At the optB88-vdW level, neutral interstitial H in Mg<sub>14</sub>YSn [No. 187] (cell size N<sub>atoms</sub> = 32) shows a DOS within ~0.4 eV of E<sub>F</sub> of 0.490 states/eV per atom.
According to r²SCAN+rVV10, a neutral missing Au atom (next to 8 Al and 3 Au) in CoAu<sub>3</sub>Al<sub>6</sub> [No. 156] (cell size N<sub>atoms</sub> = 40) has a DOS within ~0.4 eV of E<sub>F</sub> of 0.220 states/eV per atom.